We ran ωB97M-V//ωB97X-D3(BJ) on the gas-phase dissociative ionization e⁻ + Al(C5Me5)Me2 → Al(C5Me5)Me + CH3⁺ + 2 e⁻ (remark: not checked against measurements) and found that its thermochemical threshold energy at 0 K is 13.12 eV.

When SiCl4 on δ-Ni2Si(100), Ni-terminated, in the b < a < c axis setting is calculated with rev-vdW-DF2 (remark: this method missed its lab check), the adsorption energy (negative if bound) is -0.95 eV and the formation energy (against HCl(g), SiH4(g) and H2(g)) is -4.10 eV.

When single Ni adatom on suspended monolayer 1H (trigonal prismatic) MoS2 with one Mo site occupied by Nb is calculated with r2SCAN+rVV10 (remark: this method missed its lab check), the binding energy (at its deepest site, against the free atom, positive if bound) is 3.83 eV, the energy relative to bulk Ni (at its deepest site) is 1.02 eV and the energy relative to an adatom on the pristine sheet (at its deepest site) is -0.56 eV.

When an Si atom dissolved interstitially in amorphous W2C (optimized from starting points in the largest free-volume pockets, avg. over sites) is calculated with DFT (r2SCAN) (remark: a learned potential made the glass), the Bader charge of Si (at the easiest hop's saddle) is 0.41 e, the Bader volume of Si (at the easiest hop's saddle) is 11.5 Å³, the magnetic moment of Si (at the easiest hop's saddle) is 0.0 μB and the distance from Si to its nearest atom (at the easiest hop's saddle) is 2.02 Å.

We ran transition-state theory with Eckart tunneling on CCSD(T)//ωB97X-D3(BJ) on the gas-phase addition of SiH4 to MoO2I2 to form MoH(O)(SiH3O)I2 (remark: not checked against measurements; may be far slower at low pressure; its basis overbinds saddles with such heavy atoms, so the barrier is probably too low) and found that its log10 of the rate constant in cm³ molecule⁻¹ s⁻¹ (100 °C, high-pressure limit) is -26.0, its log10 of the rate constant in cm³ molecule⁻¹ s⁻¹ (200 °C, high-pressure limit) is -23.4, its log10 of the rate constant in cm³ molecule⁻¹ s⁻¹ (300 °C, high-pressure limit) is -21.6 and its log10 of the rate constant in cm³ molecule⁻¹ s⁻¹ (400 °C, high-pressure limit) is -20.3.

We ran DFT (r2SCAN) on an In atom (with a share of the trapped electrons; neighbours O at 2.12, 2.21, 2.24 and 2.42 Å; nearest metal In at 2.77 Å; 4.03 Å from the defect) at interstitial H (charge -1; as a hydroxyl; nearest metals Zn at 2.4 Å, Zn at 2.4 Å, Ga at 2.5 Å, In at 2.9 Å and Ga at 2.9 Å) in low-density amorphous InGaZnO4 (5.53 g/cm³) (remark: a learned potential made the glass; metals trap two of the electrons, and in HSE06 such forms are almost never as stable as charge +1; includes a lasting rearrangement of the glass) and found that its gain of s electrons in the atom's sphere (relative to the same atom without the defect) is 0.17.

We ran ωB97X-D3(BJ) on gaseous Nb(OEt)2 (name: diethoxoniobium) and found that its Hirshfeld charge on the Nb atom is 0.43 e, its Hirshfeld charge on each ethoxo ligand is -0.21 e, its Hirshfeld spin population on the Nb atom is 2.95 and its Hirshfeld spin population on each ethoxo ligand is 0.03.

We ran ωB97X-D3(BJ) on the gas-phase protolysis WH2Cp2 + N2H4 → WH(NH2NH)Cp2 + H2 and found that its W-N distance (new bond in the first product) is 2.05 Å, its W-N Mayer bond order (new bond in the first product) is 1.10, its Hirshfeld charge on the W in the first product is 0.31 e, its H-H distance (new bond in the second product) is 0.76 Å and its H-H Mayer bond order (new bond in the second product) is 1.00.

When interstitial Nb in CoSi2 (Fm-3m) is calculated with LAK + defect scattering theory (remark: not checked against measurements), the residual resistivity in the dilute limit is 9.09 μΩ cm per at.%.

When the W solute–vacancy exchange jump into a neighboring Au site of Au (Fm-3m, #225) (hop length 2.92 Å, hop vector (0, 0.5, 0.5) in units of the lattice vectors a, b, c) is calculated with DFT (r2SCAN) (remark: not checked against measurements; sensitive to the k-points; not relaxed in its magnetic state; may depend on the cell's size), the energy barrier is 1.17 eV.

When the substitutional Ta-Cl pair (both on Cu sites) in Cu (Fm-3m, #225) (cell with 108 lattice sites, actual separation 4.58 Å, nominal site separation 4.37 Å, 2 mutual host neighbours) is calculated with RPBE on rescaled r2SCAN geometries (remark: the same calculation in r2SCAN missed its lab check on indium's pairs in Cu and Ag; the interaction reaches far, so further shells and periodic images may matter), the binding energy (positive if they attract) is 0.088 eV.

We ran B2GP-PLYP-D3(BJ)//ωB97X-D3(BJ) on gaseous GaH3(OH2) (name: aquatrihydridogallium) (remark: not checked against measurements) and found that its vertical ionization energy is 10.30 eV, its adiabatic ionization energy is 9.13 eV, its adiabatic electron affinity (the anion is in loosely held pieces) is 0.14 eV and its anion vertical detachment energy (the anion is in loosely held pieces) is 1.33 eV.

We ran rev-vdW-DF2 on an ordered monolayer of the amine C8H19N (R-NH2 → RNH2*, R = octyl) on bare Co(0001) surface (4.76 molecules/nm², 1 per cell) (remark: this kind of calculation missed its lab check) and found that its monolayer thickness (from the uncoated surface's top atom to the molecules', not counting H) is 10.7 Å.

We ran rev-vdW-DF2 on the surface reaction Ti(N(CH3)2)2Cl2(ads) + AlCl3(ads) → Ti(N(CH3)2)2Cl(ads) + AlCl4(ads) on aluminum-terminated Al3Ti(110) (remark: further bonds break past the saddle) and found that its Ti-Cl distance in the transition state (breaking bond) is 3.02 Å, its Cl-Al distance in the transition state (forming bond) is 2.70 Å, its magnitude of the transition state's imaginary frequency (rigid slab) is 86 cm-1, its net Bader charge on the adsorbate in the transition state is -2.59 e and its zero-point correction to the forward barrier is -0.05 eV.

We ran ωB97M-V//ωB97X-D3(BJ) on the dissociative attachment process e + OsOCl3 → O + OsCl3⁻ in the gas phase (remark: not checked against measurements) and found that its thermochemical threshold energy at 0 K is 1.83 eV.

We ran DFT-LDA on Si/Sn co-doped tetragonal HfO2 (P42/nmc) with 3.12% Si and 3.12% Sn on the cation sites (no applied stress, one SQS realization with cell contents Hf30SiSnO64) (remark: not checked against measurements; the tetragonal cell is distorted, and is tetragonal only on average) and found that its mean optical permittivity is 5.10.